Simulation summary

Within r²SCAN+rVV10, wurtzite AlN with Hf on 6.25% of the cation sites and compensating vacancies on 2.08% of the cation sites (stress-free, one quasi-random Al44Hf3N48 cell) (remark: this method missed its lab check) is found to have an electromechanical coupling kt² of 9.1 %.

Within PBE0-D3(BJ)//ωB97X-D3(BJ), the reaction SiHFClI(g) + e⁻ → SiHFCl(g) + I⁻(g) (remark: not checked against measurements) is found to have a thermochemical threshold energy at 0 K of 0.25 eV.

the gas-phase dissociative ionization e⁻ + MoCpCl(CO) → MoCp(CO) + Cl⁺ + 2 e⁻ was studied in ωB97M-V//ωB97X-D3(BJ) (remark: not checked against measurements; a ground state's spin is unsure), where its thermochemical threshold energy at 0 K equals 17.52 eV.

bond cleavage in adsorbed SiCl3F yielding SiCl3* + F* on the Mo/Si termination of tetragonal MoSi2(110) was studied in harmonic transition-state theory on RPBE//rev-vdW-DF2 (remark: only an estimate, as no saddle converged), where its log10 of the forward rate constant in s⁻¹ (200 °C) equals 3.9, its log10 of the forward rate constant in s⁻¹ (300 °C) equals 5.5, its log10 of the forward rate constant in s⁻¹ (400 °C) equals 6.6, its log10 of the backward rate constant in s⁻¹ (300 °C, per site at unit coverages) equals 7.2 and its log10 of the reaction probability per collision from the gas (300 °C) equals -8.1.

Within r²SCAN with semicore states, an O atom (bonded to 1 Ga and 3 Zn at 1.85 to 2.07 Å) in amorphous Ga-Zn oxide (Ga:Zn = 1:2) (defect-free, quenched sample 1) (remark: such values missed their lab check; a learned potential made the glass) is found to have a quadrupole coupling C_Q of ¹⁷O of -2.35 MHz.

The reaction Si-H* + Sn(NMe2)4 → Si-Sn(NMe2)3* + HNMe2 (ligand exchange on a hydrogen-ended surface) on 2×1-reconstructed Si(100) with each dimer atom terminated by one H (1.18 nm² cell) was studied in RPBE//r²SCAN+rVV10 (remark: not checked against measurements), where its activation barrier (from the adsorbed state) equals 0.30 eV, its transition-state energy (relative to the separated reactants) equals 0.97 eV, its reverse barrier (from the adsorbed products) equals 0.62 eV and its overall barrier (largest rise from any state to a later one, desorption included) equals 1.01 eV.

A C atom (bonded to 2 H, C and Ga, and to Ru of the surface) of intact adsorbed GaEt3 on pristine RuAl(110) (coverage 1.00 per nm²) was studied in RPBE ΔSCF on r²SCAN+rVV10 geometries (remark: not checked against measurements; partly dissociated, with a bond stretched by over 18%; at best metastable, as a reacted form is lower), where its core-level C 1s binding-energy shift (relative to C bonded to 2 H, C and Ga in gaseous GaEt3, after adding the adsorbate-free surface's work function) equals -1.25 eV.

Within HSE06, a substitutional antimony impurity at the silicon site in FeSi-type ruthenium monosilicide (space group P213, #198) (remark: a further charge may be stable; this method missed its lab check) is found to have a highest stable charge of 1 e and a lowest stable charge of 0.00 e.

An O atom (bonded to 3 Al at 1.81 to 1.88 Å; 4.8 Å into the amorphous Al2O3 from the interface) in a stack of amorphous Al2O3 on amorphous InGaZnO4 was studied in r²SCAN ΔSCF on HSE06 geometries (remark: atoms' shifts narrowly missed their lab check; one small model of the interface; the band offset between the layers probably has the wrong sign), where its core-level O 1s binding-energy shift (relative to the mean line inside the amorphous InGaZnO4) equals 0.07 eV.

Within ωB97X-D3(BJ), the product complex for the gas-phase ligand-exchange reaction HfF4 + Al(C2H5)3 → Hf(C2H5)F3 + Al(C2H5)2F (singlet) is found to have an entropy at 298 K and 1 bar relative to the separated reactants of -168.4 J/(mol K), a F-Al distance (additional bond between the two reactants) of 1.82 Å, a F-Al Mayer bond order (additional bond between the two reactants) of 0.58 and a total Hirshfeld charge on the first reactant's atoms of -0.12 e.

Al migration by the vacancy mechanism in ZrN (space group Fm-3m) (on N's site, paired with a vacancy of N) was studied in r2SCAN (remark: not checked against measurements; activation energies built on it missed their lab check), where its migration barrier (in all three dimensions) equals 2.56 eV and its top of the highest hop in which the guest moves (above the lowest guest-vacancy pair) equals 2.53 eV.

A Zn atom (bonded to 4 O; 2.83 Å from the defect) at interstitial H (charge -1; as H on metal; nearest metals In at 1.8 Å, In at 1.9 Å, Zn at 2.8 Å, Zn at 3.0 Å and Zn at 3.3 Å) in reduced-density amorphous InGaZnO4 (ρ = 5.24 g cm⁻³) was studied in r2SCAN (remark: not checked against measurements; a learned potential made the glass; usually not the lowest form at this charge; includes a lasting rearrangement of the glass; without the cell's charged background, about 0.2 eV higher per unit of positive charge; with the core hole its sign may differ), where its initial-state Zn 1s binding-energy shift (relative to its element's mean in the defect-free film) equals -0.17 eV and its initial-state Zn 1s binding-energy shift (relative to the same atom without the defect) equals -0.17 eV.

Within PBEsol, the band of the rock of NH2 bonded to Si (mixed with the Si-N stretch of NH2 bonded to Si; motion of the slab's own bonds; 8 modes per cell) at the reacting site before the step N-H* + HfCl4 → N-HfCl3* + HCl on α-cristobalite SiO2(101) slab bearing 4.9 NH2 per square nanometer of surface (1.6 nm² cell) (remark: such values missed their lab check in r2SCAN+rVV10; one of several forms of this termination) is found to have a harmonic wavenumber (intensity-weighted mean) of 909 cm-1.

Within r²SCAN+rVV10, an O DB with two Hf back bonds near the amorphous HfO2/monolayer WSe2 interface (1.2 Å into the amorphous HfO2 from interface 2, total charge 0, reaction: O-H → bare O + H on a nearby anion) (remark: one path at one site in one model; not checked against measurements) is found to have a forward barrier of 0.41 eV, a reverse barrier of 0.20 eV and a reaction energy (final less initial state) of 0.22 eV.

Within r²SCAN-D4//ωB97X-D3(BJ), the gas-phase dissociative ionization e⁻ + AsMe2(SMe) → AsMe2⁺ + SMe + 2 e⁻ (remark: not checked against measurements) is found to have a thermochemical threshold energy at 0 K of 10.47 eV.

Within ωB97M-V//ωB97X-D3(BJ), the gas-phase dissociative ionization e⁻ + Ni(acac) → Ni + acac⁺ (rearranged) + 2 e⁻ (acac: acetylacetonato) (remark: not checked against measurements) is found to have a thermochemical threshold energy at 0 K of 12.32 eV.

the perovskite phase of SrTiO3 ((111) film clamped to the lattice of SrMoO3, space group Cc, pseudocubic axes a ≤ b ≤ c) was studied in r²SCAN+rVV10 (remark: this method missed its lab check; functionals give different space groups; the cell is polar, so this may be a frozen ferroelectric's response; r2SCAN+rVV10 missed a lab check of how strain shifts anatase's soft mode; omits the quantum motion that keeps real SrTiO3 non-polar), where its soft-mode frequency along a equals 45 cm-1, its soft-mode frequency along b equals 44 cm-1, its soft-mode frequency along c equals 44 cm-1, its soft-mode share of the ionic permittivity along a equals 0.14, its soft-mode share of the ionic permittivity along b equals 0.32 and its soft-mode share of the ionic permittivity along c equals 0.33.

Within PBEsol ΔSCF on HSE06 geometries, an O atom (bonded to 2 Si at 1.64 to 1.65 Å with an angle of 152°; 1.6 Å from the defect's centre; 0.1 Å into the Si from the Si/SiO2 interface at the channel's lower face) at a Si dangling bond (backed by two Si and one O) (charge 0; spin moment 1 μB; 0.6 Å into the Si from the Si/SiO2 interface at the channel's lower face) in a stack of HfO2/SiO2 on Si(001) (model 2) (remark: atoms' shifts narrowly missed their lab check; one small model of the interface; the mean of any spin-split line; includes this model's interface dipole) is found to have a core-level O 1s binding-energy shift (relative to the mean line inside the amorphous SiO2 on the channel's upper face without the defect) of -1.43 eV.

Within ωB97M-V//ωB97X-D3(BJ), SbH2(NCO)⁻(g) → SbH2(g) + NCO⁻(g) (remark: not checked against measurements) is found to have a dissociation energy at 0 K of 0.50 eV.

Within ωB97M-V/SMD//B3LYP-D4 with 12 explicit outer waters, [PtCl3(H2O)]− in water (square planar, singlet) is found to have a total intrinsic atomic orbital charge on the outer waters of -0.11 e.

Within ωB97M-V/C-PCM//B3LYP-D4, the aqueous cleavage of the Si-N bond of Si(NHSiH3)2(NH2)-NH2 (a cluster model of silicon nitride) by OH⁻ (3 further explicit waters, etchant at 1 mol/L, associative path) (remark: this method missed its lab check; the change with temperature is unreliable; ωB97M-V's Si-N barriers are far below those from measured etch rates) is found to have a log10 of the Eyring rate per bond in s⁻¹ (80 °C, 1 mol/L of etchant) of 2.1.

Within PBE0-D3(BJ)//ωB97X-D3(BJ), gaseous PhCN (name: benzonitrile) (remark: this method's mean absolute error is over its lab check's limit) is found to have an adiabatic electron affinity of 0.23 eV.

the elementary step *Al(CH3)3Cl + *RhCl2 → *Al(CH3)2Cl + *Rh(CH3)Cl2 on the Rh(111) surface was studied in harmonic transition-state theory on optB88-vdW//rev-vdW-DF2 (remark: the same calculation in rev-vdW-DF2 missed its lab check on barriers; a pose with a barely broken bond is lower; only an estimate, as no saddle converged; further bonds break past the saddle), where its log10 of the forward rate constant in s⁻¹ (200 °C, per site at unit coverages) equals 10.6, its log10 of the forward rate constant in s⁻¹ (300 °C, per site at unit coverages) equals 10.9 and its log10 of the forward rate constant in s⁻¹ (400 °C, per site at unit coverages) equals 11.0.

Within PBE0-D3(BJ), the gas-phase reaction LiCp + H2O → Li(OH) + CpH (remark: not checked against measurements; the saddle lies below the separated products; the barrier from the reactants' complex may be much higher) is found to have an activation enthalpy at 298 K (one step, from separated reactants) of 35.2 kJ/mol and an activation entropy at 298 K and 1 bar (one step, from separated reactants) of -115 J/(mol K).